Calculated properties

B-Nb2O5 (C2/c), As on O's site, on the 8f site with 2 Nb neighbours at a mean 1.94 Å / r²SCAN / d<sub>NN</sub>(As–O) at q = +7: 1.78 angstrom / displacement of As from the lattice site in charge state +7: 2.06 angstrom